First-principles data

The S_O-Cu_i complex in m-HfO2 was studied in HSE (remark: S_O–Cu_i(+7) may not be converged; the host may rearrange around S_O–Cu_i(+7); a level of S_O–Cu_i may be missing), where its binding energy (positive if they attract) (S_O(+4) + Cu_i(+3) → S_O–Cu_i(+7)) equals -1.33 eV.